First-principles data

crystal, method, remark, transition-state energy E_TS for penetration (isolated-atom reference) [eV], "saddle-point energy for passage through the sheet, referenced to ½ Cl2 [eV]", "ΔE_TS (permeation, pristine-sheet adatom reference) [eV]"
one Cl atom on free-standing graphene with a divacancy whose 4 rim atoms are replaced by N and O in turn, RPBE-D3(0) on r2SCAN+rVV10 geometries, "r2SCAN+rVV10 missed the one such barrier measured; bonds of the sheet break open; partly strain, at r2SCAN+rVV10's lattice constant", 0.96, 2.26, 1.95